At the DD-PBE0 on HSE06 geometries level, Ca on Al's site next to a vacancy of N in wurtzite AlN in P63mc (charge +1, spin 1/2, about Cs symmetry, nucleus: N with 4 Al at 1.82 to 1.90 Å, 1.82 Å from the atom with the most spin, mean of 2 alike) shows an isotropic ¹⁴N hfcc of 6.45 MHz, a dipolar hyperfine coupling T of ¹⁴N (A∥ = A<sub>iso</sub> + 2T) of 1.67 MHz, a ¹⁴N quadrupole coupling constant e²qQ/h of 0.17 MHz and an atomic spin population (Voronoi partitioning) of 0.033 electrons.
According to r2SCAN on HSE06 geometries, a nearest-neighbor N<sub>O</sub>–In<sub>Hf</sub> pair in monoclinic hafnium oxide (charge -1, spin 1/2, on the O site with 3 Hf at a mean 2.08 Å, about C1 symmetry, nucleus: N with 2 Hf at 2.10 to 2.16 Å and 1 In at 2.11 Å, part of the defect and with the most spin) (remark: this charge is never the stable one; in a test radical the isotropic part was over 25% off the all-electron value) has an isotropic ¹⁴N hfcc of 45.6 MHz and a dipolar hyperfine coupling T of ¹⁴N (A∥ = A<sub>iso</sub> + 2T) of 37.8 MHz.
According to DD-PBE0 on HSE06 geometries, Co on B's site in BN in F-43m (charge 0, spin 1, about Cs symmetry, nucleus: N with 3 B at 1.51 to 1.53 Å and 1 Co at 1.79 Å, 1.79 Å from the atom with the most spin) has an isotropic ¹⁴N hfcc of 4.47 MHz, a dipolar hyperfine coupling T of ¹⁴N (A∥ = A<sub>iso</sub> + 2T) of 3.06 MHz, a ¹⁴N quadrupole coupling constant e²qQ/h of -1.27 MHz and an atomic spin population (Voronoi partitioning) of 0.101 electrons.
According to HSE06 hybrid DFT, N on P's site next to a vacancy of P in zinc-blende GaP in F-43m (charge 0, spin 1/2, about C1 symmetry, nucleus: N with 4 Ga at 2.03 to 2.06 Å, part of the defect, 2.06 Å from the atom with the most spin) (remark: this charge is never the stable one) has an isotropic ¹⁴N hfcc of 37.4 MHz, a dipolar hyperfine coupling T of ¹⁴N (A∥ = A<sub>iso</sub> + 2T) of 3.13 MHz, a ¹⁴N quadrupole coupling constant e²qQ/h of -0.42 MHz, an asymmetry parameter of the electric-field-gradient (EFG) tensor of 0.31, an atomic spin population (Voronoi partitioning) of 0.077 electrons and a spin-up minus spin-down s occupation in the atom's PAW sphere of 0.012 electrons.
According to HSE06 hybrid DFT, a nearest-neighbor F<sub>N</sub>–B<sub>Ga</sub> pair in wurtzite gallium nitride (charge +1, spin 1/2, about C1 symmetry, nucleus: N with 4 Ga at 1.93 to 1.95 Å, 1.95 Å from the atom with the most spin) (remark: this charge is never the stable one) has an isotropic ¹⁴N hfcc of 35.0 MHz, a dipolar hyperfine coupling T of ¹⁴N (A∥ = A<sub>iso</sub> + 2T) of 3.11 MHz, a ¹⁴N quadrupole coupling constant e²qQ/h of 0.10 MHz, an asymmetry parameter of the electric-field-gradient (EFG) tensor of 0.69, an atomic spin population (Voronoi partitioning) of 0.072 electrons and a spin-up minus spin-down s occupation in the atom's PAW sphere of 0.012 electrons.
At the PBEsol on HSE06 geometries level, Se<sub>N</sub> in β-silicon nitride (charge -2, spin 1/2, on the N site with 3 Si at a mean 1.74 Å, about C1 symmetry, nucleus: N with 3 Si at 1.71 to 1.79 Å, 1.79 Å from the atom with the most spin) (remark: this charge is never the stable one) shows an isotropic ¹⁴N hfcc of 37.5 MHz, a dipolar hyperfine coupling T of ¹⁴N (A∥ = A<sub>iso</sub> + 2T) of 2.73 MHz, a ¹⁴N quadrupole coupling constant e²qQ/h of -2.22 MHz and an atomic spin population (Voronoi partitioning) of 0.068 electrons.
At the DD-PBE0 on HSE06 geometries level, a nearest-neighbor N<sub>O</sub>–N<sub>O</sub> pair in A-type lanthanum oxide (charge +3, spin 1/2, on the O site with 4 La at a mean 2.39 Å and the O site with 4 La at a mean 2.39 Å, about Ci symmetry, nucleus: N with 1 N at 1.18 Å and 4 La at 2.58 to 2.99 Å, part of the defect and with the most spin, mean of 2 alike) shows an isotropic ¹⁴N hfcc of 5.78 MHz, a dipolar hyperfine coupling T of ¹⁴N (A∥ = A<sub>iso</sub> + 2T) of 22.5 MHz, a ¹⁴N quadrupole coupling constant e²qQ/h of 5.00 MHz and an atomic spin population (Voronoi partitioning) of 0.413 electrons.
According to r2SCAN on HSE06 geometries, Hf on Y's site next to N on O's site in cubic Y2O3 in Ia-3 (charge -1, spin 1/2, on the Y site with 6 O at a mean 2.28 Å, about C1 symmetry, nucleus: N with 1 Hf at 2.03 Å and 3 Y at 2.31 to 2.34 Å, part of the defect, 5.4 Å from the atom with the most spin) (remark: in a test radical the isotropic part was over 25% off the all-electron value) has an isotropic ¹⁴N hfcc of 0.20 MHz and a dipolar hyperfine coupling T of ¹⁴N (A∥ = A<sub>iso</sub> + 2T) of 0.03 MHz.
According to PBEsol on HSE06 geometries, N on O's site next to N on O's site in ZrSiO4 in I41/amd (charge -1, spin 1/2, about C1 symmetry, nucleus: N with 1 Si at 1.71 Å and 2 Zr at 2.16 to 2.26 Å, part of the defect and with the most spin) (remark: this charge is never the stable one) has an isotropic ¹⁴N hfcc of 14.8 MHz, a dipolar hyperfine coupling T of ¹⁴N (A∥ = A<sub>iso</sub> + 2T) of 28.4 MHz, a ¹⁴N quadrupole coupling constant e²qQ/h of 4.45 MHz and an atomic spin population (Voronoi partitioning) of 0.633 electrons.
According to HSE06 hybrid DFT, a nearest-neighbor Ti<sub>In</sub>–N<sub>O</sub> pair in bixbyite indium oxide (charge +1, spin 1/2, on the In site with 6 O at a mean 2.19 Å, about C1 symmetry, nucleus: N with 1 Ti at 2.02 Å and 3 In at 2.21 to 2.50 Å, part of the defect and with the most spin) (remark: this charge is never the stable one) has an isotropic ¹⁴N hfcc of 23.0 MHz, a dipolar hyperfine coupling T of ¹⁴N (A∥ = A<sub>iso</sub> + 2T) of 36.0 MHz, a ¹⁴N quadrupole coupling constant e²qQ/h of 4.97 MHz, an asymmetry parameter of the electric-field-gradient (EFG) tensor of 0.07, an atomic spin population (Voronoi partitioning) of 0.822 electrons and a spin-up minus spin-down s occupation in the atom's PAW sphere of 0.019 electrons.
At the DD-PBE0 on HSE06 geometries level, a nearest-neighbor Ti<sub>Zr</sub>–N<sub>O</sub> pair in baddeleyite (zirconia) (charge 0, spin 1/2, on the O site with 3 Zr at a mean 2.09 Å, about C1 symmetry, nucleus: N with 1 Ti at 1.96 Å and 2 Zr at 2.18 to 2.24 Å, part of the defect and with the most spin) (remark: this charge is never the stable one) shows an isotropic ¹⁴N hfcc of 17.4 MHz, a dipolar hyperfine coupling T of ¹⁴N (A∥ = A<sub>iso</sub> + 2T) of 35.9 MHz, a ¹⁴N quadrupole coupling constant e²qQ/h of 6.01 MHz and an atomic spin population (Voronoi partitioning) of 0.846 electrons.
According to HSE06 hybrid DFT, a nearest-neighbor N<sub>O</sub>–B<sub>Si</sub> pair in hafnon (hafnium silicate) (charge -1, spin 1/2, about Cs symmetry, nucleus: N with 1 B at 1.55 Å and 2 Hf at 2.18 to 2.24 Å, part of the defect and with the most spin) has an isotropic ¹⁴N hfcc of 24.2 MHz, a dipolar hyperfine coupling T of ¹⁴N (A∥ = A<sub>iso</sub> + 2T) of 38.8 MHz, a ¹⁴N quadrupole coupling constant e²qQ/h of 5.89 MHz, an asymmetry parameter of the electric-field-gradient (EFG) tensor of 0.32, an atomic spin population (Voronoi partitioning) of 0.873 electrons and a spin-up minus spin-down s occupation in the atom's PAW sphere of 0.019 electrons.